Calculated properties

Q: What does rev-vdW-DF2 give for beta-Si3N4 (remark: has imaginary modes)?
A: The energy of a P31c structure above this one is 0.003 eV/atom.